## FeLa2TiO6 [P21/c]
r²SCAN results
E_f: -3.22 eV/atom

## Sr2MoO5 [C2], at 6 GPa
r²SCAN results
remark: without LO-TO splitting
highest Γ-point phonon frequency: 827 cm⁻¹

## In₃Rh₂ [P-3m1], at 4 GPa
HSE03 results
V/N: 18.6 A^3/atom

## Au2LiZn4 [R-3m]
r²SCAN+SOC results
V/N: 15.9 A^3/atom

## ScAgCr2O8 [I-4m2]
mBJ results
CBM effective mass: 1.88 m_e

## GeBiSe3 [P-31m]
optPBE-vdW results
V/N: 29.6 A^3/atom

## Mo₂Si₄TaTi [Pmm2], uniaxial strain ε = +3% along [010]
r²SCAN results
V/N: 15.0 A^3/atom

## MoNbPd [P4/nmm]
GGA-PBEsol results
V/N: 15.8 A^3/atom